Relaxed structures from a DFT study of Mg on Si's site at the Si core of the 30° Shockley partial in SiC (F-43m)

They can include metastable forms and reference structures, such as a clean host or a free molecule. Learned potentials proposed many of the starting structures, and made any amorphous part.

The defect in the dipole's cell (C288MgSi287, charge +1, net moment 1 μB), relaxed in r2SCAN:
576
Lattice="16.4965 -15.1155 0.7512 15.6266 15.1155 -0.6638 0 0 12.3218" pbc="T T T"
C 9.607 7.229 -0.27
Si 20.334 5.35 -0.158
C 20.319 7.226 -0.17
Si 11.402 7.854 -0.192
Si 22.088 7.86 -0.229
C 11.42 9.753 -0.177
Si 13.271 2.825 -0.086
Si 18.608 2.83 -0.063
C 13.221 4.711 -0.139
C 18.569 4.713 -0.115
Si 15.001 5.337 -0.118
C 14.985 7.224 -0.133
Si 16.765 7.85 -0.128
C 16.77 9.736 -0.109
Si 13.219 10.37 -0.117
Si 18.547 10.362 -0.127
C 18.57 12.246 -0.079
C 13.268 12.262 -0.054
Si 11.667 0.3 0.045
Si 16.929 0.309 0.045
C 16.848 2.195 -0.043
Si 15.071 12.897 -0.031
C 9.975 -0.364 0.116
C 15.17 -0.321 0.058
C 20.435 -0.314 0.075
Si 9.988 -2.253 0.228
Si 20.608 -2.2 0.198
C 22.513 -5.34 0.326
C 24.305 -2.765 0.345
C 6.462 -5.393 0.449
Si 8.251 -4.816 0.363
Si 24.306 -4.688 0.393
C 8.273 -2.997 0.357
Si 4.707 -2.235 0.542
Si 26.136 -2.185 0.626
C 4.738 -0.339 0.652
Si 3.053 0.318 0.735
C 31.692 -0.322 0.829
C 26.265 -0.271 0.865
Si 29.945 0.32 0.875
C 3.24 2.21 0.906
Si 5.061 2.819 0.971
Si 26.524 2.896 1.119
C 5.099 4.712 1.057
C 26.543 4.763 1.158
Si 6.905 5.317 1.191
Si 8.707 7.87 1.244
C 7.37 -0.504 1.256
C 8.786 2.144 1.318
C 24.744 2.348 1.259
C 10.524 4.701 1.331
Si 22.98 5.401 1.303
C 22.979 7.262 1.298
Si 10.565 2.809 1.387
Si 21.252 2.851 1.427
C 15.901 4.71 1.433
C 21.228 4.732 1.379
Si 12.312 5.334 1.383
Si 17.673 5.34 1.424
C 12.303 7.226 1.362
C 17.656 7.223 1.409
Si 14.091 7.851 1.403
Si 19.429 7.852 1.381
C 14.105 9.742 1.423
C 19.429 9.73 1.396
Si 15.892 10.368 1.44
C 23.064 -0.31 1.537
C 14.179 2.195 1.48
C 19.503 2.205 1.489
Si 15.948 2.825 1.485
C 15.935 12.259 1.497
Si 17.723 12.894 1.488
C 12.524 -0.326 1.624
C 17.823 -0.321 1.61
Si 9.001 0.268 1.571
Si 14.278 0.309 1.592
Si 19.567 0.319 1.591
Si 24.703 0.53 1.614
C 14.406 -12.901 1.675
Si 16.193 -12.27 1.659
C 16.233 -10.382 1.724
Si 18.02 -9.755 1.738
Si 16.215 -4.721 1.742
C 16.165 -2.837 1.696
Si 12.607 -2.21 1.709
Si 17.931 -2.207 1.697
Si 12.692 -9.735 1.77
C 12.689 -7.858 1.792
C 18.03 -7.865 1.764
Si 14.464 -7.231 1.762
Si 19.818 -7.241 1.802
C 14.442 -5.349 1.753
C 19.806 -5.35 1.786
Si 10.886 -4.734 1.814
Si 21.592 -4.718 1.837
C 10.853 -2.853 1.78
C 21.547 -2.827 1.779
Si 7.359 -2.304 1.838
Si 23.322 -2.166 1.803
C 23.415 -7.888 1.922
Si 9.133 -7.244 1.894
C 9.123 -5.379 1.906
C 25.217 -5.33 1.967
Si 5.574 -4.764 2.006
C 5.59 -2.894 2.032
Si 27.022 -4.726 2.101
Si 5.8 0.273 2.109
C 27.061 -2.823 2.165
Si 28.884 -2.216 2.241
C 2.196 -0.327 2.267
Si 0.453 0.316 2.311
C 29.025 -0.319 2.38
Si 27.297 0.336 2.455
C 5.991 2.153 2.502
C 27.379 2.229 2.625
Si 25.661 5.388 2.725
Si 7.818 2.743 2.781
Si 23.883 2.954 2.835
C 7.814 4.663 2.768
C 23.875 4.801 2.82
Si 9.606 5.319 2.843
C 9.607 7.228 2.81
C 13.217 4.707 2.942
Si 20.335 5.354 2.925
C 14.985 7.224 2.947
C 20.321 7.232 2.912
Si 11.402 7.854 2.888
Si 22.09 7.871 2.856
C 11.419 9.753 2.902
C 11.482 2.183 2.971
C 16.852 2.198 3.041
C 22.161 2.228 2.965
Si 13.263 2.819 2.997
Si 18.611 2.834 3.02
C 18.57 4.717 2.967
Si 14.999 5.336 2.964
Si 16.766 7.852 2.952
C 16.776 9.741 2.971
Si 13.217 10.371 2.963
Si 18.557 10.367 2.953
C 13.261 12.265 3.026
C 18.601 12.258 3
Si 15.062 12.897 3.049
C 15.187 -0.321 3.143
Si 11.583 0.302 3.137
Si 16.937 0.312 3.133
Si 22.213 0.337 3.082
C 17.065 -12.904 3.188
Si 13.536 -12.261 3.234
Si 18.862 -12.274 3.205
C 13.509 -2.841 3.249
Si 15.268 -2.206 3.224
C 9.79 -0.344 3.217
C 20.483 -0.311 3.153
C 13.568 -10.375 3.293
C 18.907 -10.384 3.279
Si 20.704 -9.764 3.338
Si 15.35 -9.747 3.273
C 15.354 -7.861 3.298
Si 11.802 -7.233 3.345
Si 17.136 -7.234 3.301
C 11.784 -5.358 3.339
C 17.118 -5.347 3.29
Si 13.551 -4.722 3.294
Si 18.899 -4.721 3.31
C 18.85 -2.833 3.261
Si 9.943 -2.219 3.313
Si 20.623 -2.199 3.281
C 10.031 -7.867 3.405
C 20.721 -7.866 3.357
Si 22.516 -7.242 3.434
C 22.52 -5.33 3.404
C 8.179 -2.819 3.45
C 24.329 -2.747 3.42
C 6.454 -5.373 3.533
Si 8.216 -4.734 3.45
Si 24.316 -4.682 3.471
Si 4.769 -2.243 3.618
Si 26.18 -2.19 3.71
C 4.952 -0.351 3.709
Si 3.154 0.303 3.797
C 31.662 -0.322 3.908
C 26.433 -0.315 4.003
Si 29.92 0.321 3.955
Si 24.785 0.526 3.975
C 3.265 2.198 3.979
Si 5.077 2.809 4.044
C 5.105 4.708 4.13
Si 26.546 2.909 4.206
C 26.553 4.773 4.241
C 24.789 2.343 4.348
Si 6.907 5.317 4.268
Si 8.707 7.87 4.323
C 8.751 2.126 4.417
C 10.517 4.693 4.414
Si 22.99 5.391 4.378
C 12.3 7.223 4.442
C 22.982 7.254 4.378
Si 10.551 2.796 4.475
Si 21.263 2.853 4.504
C 15.9 4.712 4.513
C 21.233 4.732 4.457
Si 12.308 5.33 4.464
Si 17.672 5.341 4.504
C 17.654 7.224 4.49
Si 14.09 7.85 4.483
Si 19.427 7.851 4.462
C 14.104 9.742 4.502
C 19.426 9.729 4.481
Si 15.892 10.369 4.519
C 14.18 2.196 4.558
C 19.515 2.206 4.568
Si 15.947 2.827 4.564
C 15.937 12.26 4.571
Si 17.725 12.895 4.559
Si 16.189 -12.268 4.739
C 12.53 -0.328 4.672
C 17.846 -0.317 4.693
C 23.215 -0.269 4.65
Si 14.279 0.31 4.655
Si 19.598 0.322 4.674
C 14.401 -12.9 4.753
C 16.231 -10.378 4.804
Si 18.02 -9.75 4.819
C 18.032 -7.86 4.844
Si 14.467 -7.228 4.844
C 14.446 -5.345 4.836
Si 16.22 -4.718 4.824
C 10.854 -2.858 4.835
C 16.173 -2.832 4.779
Si 12.607 -2.212 4.776
Si 17.941 -2.203 4.78
Si 8.929 0.261 4.823
Si 12.699 -9.729 4.851
C 12.692 -7.853 4.875
Si 19.822 -7.235 4.883
C 19.815 -5.341 4.867
Si 10.887 -4.737 4.881
Si 21.604 -4.708 4.917
C 21.576 -2.809 4.857
Si 23.365 -2.151 4.89
C 23.416 -7.886 5.001
Si 9.135 -7.248 4.954
C 9.124 -5.384 4.952
C 25.218 -5.33 5.048
Si 5.57 -4.767 5.099
C 5.577 -2.902 5.146
Si 7.336 -2.297 5.099
Si 27.026 -4.734 5.186
C 27.067 -2.838 5.255
Si 28.888 -2.214 5.33
C 2.208 -0.324 5.309
Si 0.461 0.317 5.365
Si 5.723 0.29 5.363
C 29.032 -0.317 5.485
Si 27.303 0.342 5.539
C 5.958 2.177 5.6
C 7.342 -0.491 5.68
C 27.395 2.231 5.709
C 7.808 4.672 5.849
Si 25.663 5.393 5.804
Si 7.798 2.759 5.872
Si 23.898 2.914 5.896
C 23.888 4.773 5.898
Si 9.604 5.321 5.925
C 9.607 7.23 5.891
Si 22.087 7.861 5.933
C 11.498 2.186 6.049
C 22.17 2.235 6.045
C 13.22 4.712 6.022
C 18.569 4.715 6.045
Si 15 5.339 6.044
Si 20.333 5.35 6.003
C 14.984 7.225 6.028
C 20.319 7.226 5.991
Si 11.403 7.852 5.97
Si 16.763 7.852 6.033
C 11.422 9.748 5.984
Si 13.219 10.37 6.044
Si 18.547 10.363 6.034
C 16.851 2.198 6.118
Si 13.269 2.826 6.076
Si 18.611 2.833 6.097
C 16.769 9.737 6.052
C 18.569 12.247 6.083
C 13.27 12.263 6.107
Si 15.073 12.898 6.129
C 15.174 -0.319 6.22
C 20.537 -0.304 6.23
Si 11.665 0.3 6.206
Si 16.934 0.313 6.209
Si 22.275 0.365 6.154
C 17.069 -12.903 6.261
Si 13.546 -12.258 6.317
Si 18.866 -12.275 6.278
C 13.5 -2.835 6.329
C 18.865 -2.826 6.34
Si 15.264 -2.204 6.303
C 9.974 -0.364 6.277
C 13.572 -10.372 6.374
C 18.909 -10.383 6.353
Si 20.706 -9.767 6.414
Si 15.354 -9.745 6.355
C 15.358 -7.858 6.379
C 20.723 -7.868 6.436
Si 11.799 -7.228 6.425
Si 17.139 -7.231 6.382
C 11.776 -5.351 6.42
C 17.124 -5.343 6.371
Si 13.547 -4.719 6.374
Si 18.906 -4.716 6.391
Si 9.987 -2.252 6.389
Si 20.644 -2.193 6.362
C 10.024 -7.853 6.486
Si 22.516 -7.244 6.515
C 22.52 -5.332 6.486
Si 8.251 -4.816 6.524
C 8.272 -2.996 6.519
C 24.324 -2.759 6.508
C 6.462 -5.393 6.612
Si 24.314 -4.689 6.555
Si 4.706 -2.234 6.704
Si 26.161 -2.205 6.781
C 4.738 -0.338 6.813
Si 3.053 0.319 6.895
C 26.337 -0.303 7.024
C 31.7 -0.321 6.984
Si 29.955 0.323 7.025
C 3.24 2.21 7.067
Si 5.061 2.82 7.131
C 5.099 4.713 7.218
Si 26.561 2.904 7.279
C 26.55 4.766 7.319
C 7.369 -0.503 7.417
C 24.787 2.307 7.436
Si 6.905 5.317 7.352
Si 22.986 5.39 7.447
Si 8.707 7.87 7.405
Si 24.793 0.509 7.453
C 8.785 2.144 7.479
Si 10.564 2.809 7.548
C 10.524 4.702 7.492
C 21.231 4.73 7.534
Si 12.311 5.334 7.545
C 12.302 7.227 7.525
C 22.982 7.254 7.455
Si 19.428 7.852 7.541
C 14.178 2.196 7.64
C 19.512 2.205 7.642
Si 15.946 2.827 7.644
Si 21.26 2.851 7.586
C 15.9 4.712 7.593
Si 17.672 5.341 7.584
C 17.655 7.224 7.569
Si 14.09 7.852 7.564
C 14.104 9.743 7.585
C 19.428 9.731 7.557
Si 15.891 10.369 7.602
Si 17.723 12.894 7.649
Si 9 0.268 7.732
Si 19.602 0.321 7.744
C 15.935 12.26 7.659
C 14.414 -12.897 7.833
Si 16.198 -12.268 7.819
C 12.523 -0.325 7.784
C 17.847 -0.317 7.758
C 23.208 -0.28 7.779
Si 14.276 0.31 7.751
C 16.236 -10.378 7.884
Si 18.023 -9.752 7.899
Si 12.699 -9.731 7.931
C 18.034 -7.861 7.925
Si 14.467 -7.228 7.923
C 14.445 -5.346 7.913
C 19.815 -5.342 7.948
Si 16.22 -4.718 7.902
C 10.853 -2.854 7.941
C 16.173 -2.833 7.854
C 21.576 -2.811 7.943
Si 12.607 -2.21 7.869
Si 17.942 -2.202 7.856
C 12.691 -7.855 7.952
Si 19.823 -7.237 7.964
Si 10.886 -4.734 7.974
Si 21.603 -4.71 8
Si 7.358 -2.304 7.999
Si 23.368 -2.175 7.993
C 23.415 -7.887 8.083
Si 9.134 -7.247 8.053
C 9.123 -5.381 8.067
C 25.217 -5.33 8.131
Si 5.573 -4.763 8.166
C 5.589 -2.893 8.193
Si 27.023 -4.729 8.264
C 27.063 -2.834 8.324
Si 5.799 0.273 8.27
Si 28.884 -2.211 8.401
C 2.196 -0.326 8.428
C 29.046 -0.313 8.524
Si 0.454 0.316 8.471
Si 27.319 0.346 8.631
C 5.99 2.153 8.662
C 27.4 2.24 8.786
Si 7.817 2.743 8.941
C 7.813 4.663 8.929
Si 25.662 5.383 8.884
Si 23.866 2.925 8.997
C 23.877 4.79 8.966
Si 9.606 5.319 9.005
C 9.606 7.229 8.972
Si 22.09 7.869 9.01
C 11.481 2.183 9.131
C 22.149 2.225 9.125
C 13.217 4.708 9.103
C 18.57 4.716 9.124
Si 14.999 5.336 9.124
Si 20.335 5.353 9.081
C 14.985 7.224 9.108
C 20.32 7.231 9.07
Si 11.401 7.855 9.051
Si 16.766 7.852 9.113
C 16.776 9.741 9.132
C 11.417 9.755 9.066
Si 13.214 10.372 9.125
Si 18.557 10.367 9.114
C 16.852 2.197 9.196
Si 13.263 2.819 9.158
Si 18.611 2.832 9.175
C 13.257 12.267 9.187
C 18.601 12.258 9.161
Si 15.06 12.896 9.211
C 17.065 -12.903 9.349
C 15.188 -0.321 9.296
C 20.495 -0.307 9.296
Si 11.583 0.302 9.298
Si 16.94 0.311 9.282
Si 22.247 0.346 9.298
Si 13.551 -12.256 9.395
Si 18.862 -12.275 9.366
C 18.907 -10.384 9.44
Si 15.355 -9.745 9.434
C 13.509 -2.841 9.408
C 18.853 -2.832 9.419
Si 15.269 -2.206 9.382
Si 20.627 -2.194 9.444
C 9.789 -0.344 9.377
C 13.575 -10.371 9.454
Si 20.704 -9.765 9.498
C 15.356 -7.859 9.459
C 20.72 -7.867 9.518
Si 11.802 -7.235 9.505
Si 17.137 -7.233 9.462
C 11.784 -5.359 9.499
C 17.119 -5.346 9.451
Si 13.551 -4.723 9.454
Si 18.9 -4.721 9.471
Si 9.943 -2.22 9.474
C 10.03 -7.869 9.565
Si 22.515 -7.243 9.596
C 22.518 -5.334 9.568
Si 8.216 -4.736 9.61
Si 24.314 -4.683 9.64
C 8.179 -2.82 9.61
C 24.323 -2.753 9.596
C 6.454 -5.375 9.691
Si 4.769 -2.243 9.779
Si 26.178 -2.164 9.859
C 4.951 -0.35 9.87
Si 3.152 0.303 9.959
C 26.494 -0.329 10.088
C 31.664 -0.323 10.07
Si 29.923 0.319 10.111
C 3.264 2.197 10.141
Si 5.076 2.809 10.205
C 5.105 4.707 10.291
Si 26.55 2.897 10.361
C 26.553 4.778 10.404
Si 6.907 5.316 10.429
C 24.761 2.502 10.517
Si 22.984 5.391 10.531
C 22.981 7.255 10.531
Si 8.706 7.87 10.485
C 8.752 2.126 10.578
Si 10.551 2.795 10.636
C 10.517 4.693 10.575
C 21.228 4.731 10.615
Si 12.308 5.33 10.625
C 12.3 7.224 10.604
C 17.655 7.222 10.65
Si 14.09 7.85 10.644
Si 19.428 7.85 10.622
C 19.427 9.728 10.641
C 14.18 2.194 10.718
C 19.502 2.203 10.723
Si 15.948 2.825 10.723
Si 21.25 2.852 10.667
C 15.901 4.71 10.673
Si 17.673 5.339 10.664
C 14.104 9.742 10.663
Si 15.892 10.369 10.68
C 15.935 12.26 10.732
Si 17.725 12.895 10.721
C 12.53 -0.329 10.831
C 17.829 -0.321 10.84
Si 14.28 0.308 10.812
Si 19.578 0.316 10.822
C 14.403 -12.901 10.917
Si 16.19 -12.269 10.901
C 16.166 -2.836 10.937
Si 12.607 -2.213 10.936
Si 17.933 -2.206 10.936
C 22.985 -0.342 10.851
C 16.231 -10.381 10.965
Si 18.019 -9.753 10.98
Si 12.704 -9.731 11.013
C 12.69 -7.854 11.036
C 18.029 -7.865 11.006
Si 14.467 -7.23 11.005
Si 19.817 -7.243 11.044
C 19.803 -5.353 11.029
C 14.443 -5.348 10.996
Si 10.887 -4.738 11.041
Si 16.217 -4.721 10.984
C 10.854 -2.859 10.996
C 21.541 -2.841 11.024
Si 8.929 0.261 10.984
Mg 24.825 0.447 10.957
Si 9.134 -7.25 11.114
C 9.124 -5.385 11.112
Si 21.589 -4.724 11.081
Si 23.319 -2.158 11.058
C 23.415 -7.888 11.162
C 25.215 -5.332 11.212
Si 5.571 -4.769 11.258
Si 27.018 -4.725 11.348
C 5.577 -2.902 11.306
Si 7.336 -2.297 11.26
C 27.053 -2.826 11.422
Si 28.878 -2.217 11.491
C 2.206 -0.324 11.472
Si 0.457 0.315 11.529
Si 5.723 0.29 11.524
C 29.039 -0.323 11.652
Si 27.316 0.33 11.684
C 7.342 -0.491 11.841
C 5.958 2.177 11.761
C 27.387 2.224 11.87
Si 7.798 2.758 12.033
C 7.808 4.671 12.011
Si 25.655 5.393 11.967
Si 23.851 2.939 12.085
C 23.868 4.806 12.063
Si 9.604 5.321 12.086
C 11.499 2.185 12.21
C 22.132 2.225 12.206
Si 22.168 0.323 12.325
C 17.067 -12.905 12.424
Si 18.865 -12.277 12.441
Si 13.54 -12.262 12.479
C 13.57 -10.376 12.536
C 18.908 -10.386 12.515
Si 15.351 -9.748 12.516
C 15.354 -7.863 12.54
Si 17.135 -7.237 12.543
C 17.115 -5.351 12.532
Si 13.545 -4.72 12.536
C 13.497 -2.837 12.49
C 18.84 -2.839 12.501
Si 15.261 -2.206 12.464
Si 20.705 -9.77 12.575
C 10.021 -7.852 12.647
C 20.72 -7.872 12.597
Si 11.797 -7.229 12.588
C 11.774 -5.351 12.581
Si 18.894 -4.726 12.551
Si 22.514 -7.248 12.676
